Simulation summary

| formula | symmetry | experiment | functional | cohesive energy E_coh from diffusion quantum Monte Carlo [eV per atom] |
|---|---|---|---|---|
| rock-salt sodium hydride | - | cohesive energy 91.8 kcal/mol (298 K) | diffusion Monte Carlo on cohesion (with LDA's fixed nodes) | 2.02 |
| AlLiSi₄O₁₀ petalite | - | - | diffusion Monte Carlo on cohesion (with LDA's fixed nodes) | 6.35 |
| HT-AlLiK₂F₆ | - | - | diffusion Monte Carlo on cohesion (with LDA's fixed nodes) | 4.72 |
| diiodine hexaoxide | R3̄ | - | diffusion Monte Carlo on cohesion (with LDA's fixed nodes) | 2.07 |
| Na₂CsBSe₃ | Pmmn | - | diffusion Monte Carlo on cohesion (with LDA's fixed nodes) | 3.43 |
| rhombohedral aluminum carbide | R3̄m | - | diffusion Monte Carlo on cohesion (with LDA's fixed nodes) | 5.53 |
| LaHTe | P6̄m2 | - | diffusion Monte Carlo on cohesion (with LDA's fixed nodes) | 4.57 |
| Ca2Si | Fm-3m | - | diffusion Monte Carlo on cohesion (with LDA's fixed nodes) | 3.28 |